With DFT (r2SCAN), we obtain for CaSrRb<sub>2</sub>AsP in Pm (ε_[100] = +1.5%, uniaxial) a directionally averaged hole effective mass (harmonic mean) of 1.171 mₑ, an E<sub>strain</sub> of 0.625 meV per atom and a uniaxial stress (tension positive) of 0.398 GPa.